Compound  System  Functional  Remark  C-H bond distance [angstrom]  min. C-C bond distance [angstrom]  Maximum bond distance r_max(C–C) [angstrom]  C-Pt bond distance [angstrom]  Perpendicular height above the outermost heavy atom of the adsorbate-free substrate [angstrom]
clean Co(0001) surface  C atom (in C7H10Pt; bonded to H, 2 C and Pt) of reacted Pt(MeCp)Me3 (split into C7H10Pt (on Co) and 2 × CH3 (on Co)), adsorbate coverage of 1.19 per nm²  r²SCAN+rVV10  other products may be lower  1.09  1.43  1.48  2.20  2.7